First-principles data

PBEsol predicts that Mn on the Fe site (Mn$_{Fe}$) in ferroselite (FeSe$_2$) (1 of 8 replaced) has a substitutional energy of 0.18 eV.

PBE predicts that S on the Cl site (S$_{Cl}$) in tetragonal AgCl$_6$Cs$_2$Sb (space group No. 139) (1 of 18 replaced) (remark: doubtful: it includes the strain energy of another functional's geometry) has a substitutional energy of 2.07 eV.

PBE gives Sn on the Si site (Sn$_{Si}$) in L12 Ni$_3$Si (1 of 8 replaced) a substitutional energy of 1.46 eV.

PBEsol gives Sn on the Al site (Sn$_{Al}$) in hexagonal AlC$_2$SbTi$_4$ (space group No. 187) (1 of 4 replaced) a substitutional energy of -0.62 eV.

BLYP gives Si substituting for Ga in InGaS3 (space group R3c) (1 in 8) (remark: doubtful: it includes the strain energy of another functional's geometry) a substitutional energy of 0.82 eV.

r2SCAN predicts that Ag on the Pt site (Ag$_{Pt}$) in orthorhombic CoPtSi$_2$ (space group No. 31) (1 of 8 replaced) (remark: doubtful: it includes the strain energy of another functional's geometry) has a substitutional energy of 2.83 eV.

PBE predicts that a substitutional rubidium impurity at the potassium site (8-fold site) in K₃TaO₈ (space group I4̄2m) (substitution level 1/6) has a substitutional energy of 0.02 eV.

SevenNet-l3i5 (machine-learned potential) gives N on the O site (N$_{O}$) in rhombohedral MgO (space group No. 166) (1-in-16 doping, with -2.4% equibiaxial strain parallel to (111)) a substitutional energy of 5.66 eV.

PBEsol predicts that N substituting for C in hexagonal WC (space group P-6m2) (1 in 18) has a substitutional energy of -1.29 eV.

LDA gives Hg on the In site (Hg$_{In}$) (site 2 of 3) in trigonal GaIn$_3$SSe$_3$ (space group No. 156) (1 of 12 replaced) (remark: doubtful: it includes the strain energy of another functional's geometry) a substitutional energy of 1.10 eV.

PET-OMat-S (machine-learned potential) gives Zn substituting for B in RbMgBO3 (space group P63/mmc) (1 in 6) a substitutional energy of 4.33 eV.

PET-OMat-S (machine-learned potential) gives S on the I site (S$_{I}$) (site 1 of 2) in beta-BiI (space group No. 12) (1 of 12 replaced) (remark: doubtful: it includes the strain energy of another functional's geometry) a substitutional energy of 0.57 eV.

LDA predicts that As on the Si site (As$_{Si}$) (site 5 of 5) in rhombohedral GeSi$_5$Sn$_2$ (space group No. 160) (1 of 20 replaced) has a substitutional energy of 0.26 eV.

PET-OMat-S (machine-learned potential) gives Ca on the Y site (Ca$_{Y}$) in orthorhombic AlO$_3$Y (space group No. 74) (1 of 8 replaced) a substitutional energy of 2.43 eV.

PET-OMat-S (machine-learned potential) gives B on the N site (B$_{N}$) (next to 2 Ti and 4 Zr) in tetragonal CN$_2$Ti$_2$Zr (space group No. 107) (1 of 10 replaced) a substitutional energy of 3.13 eV.

SevenNet-0 (machine-learned potential) predicts that Cd on the In site (Cd$_{In}$) (site 2 of 2) in monoclinic AlIn$_2$N$_4$Sc (space group No. 10) (-1% biaxial strain in the (001) plane (indexed on the ordered cell), 1 in 8) has a substitutional energy of 0.54 eV.